r2SCAN+U run on Mn₃Cr₃Sb₂O₁₆ (Cm) finished: minimum chromium–oxygen bond distance d_min = 1.87 Å, minimum manganese–oxygen bond distance d_min = 1.87 Å, minimum antimony–oxygen bond distance d_min = 1.93 Å
HSE06 hybrid DFT run on SrSnS₂ (Pmc2₁) finished: calculated E_g^dir = 0.88 eV, calculated E_g (with SOC) = 0.87 eV, calculated direct band gap with SOC = 0.87 eV
r2SCAN meta-GGA run on Rb₃Y₃PuO₈ (R3̄m) finished: hole effective mass in the ab plane = 4.9 m0
r2SCAN shifted to the HSE06 gap run on SrCaCu(PO₄)₂ (P1̄) finished: E_onset (direct absorption, α = 1/μm) = 4.22 eV, calculated absorption onset energy minus bandgap = 0.00 eV, E_onset (direct absorption, α = 10/μm) = 4.89 eV, α_dir(589 nm) = 0.00 per μm, maximum theoretical PV efficiency for a 0.5-micrometer-thick absorber (direct absorption only) = 0.0 %